compound	symmetry	case	functional	remark	volume [Å³ per atom]
Al6WTaTi4	C2/m	-	HSE12s+SOC	-	16
NbAlPb2O6	Fm-3m	-	r²SCAN+rVV10+SOC	-	12
ordered Mg0.2Zn0.8Se0.8Te0.2	Imm2	-	PET-MAD-S 1.6 (machine-learned potential)	-	25
CdCu2SiS3Se	Cm	-	MACE-MPA-0 (machine-learned potential)	-	21
YPrO2	R-3m	-	r²SCAN	doubtful: the cell isn't fully relaxed	20
ordered In0.75Ga0.25P0.75As0.25	R3m	-	LDA	-	24
Ga6InP7	R3m	biaxial ε_∥ = +1%, (0001) plane	PBEsol	-	21
Ag2BaSiSe4	I-42m	-	PET-OMat-S+D3(BJ) (machine-learned potential)	-	26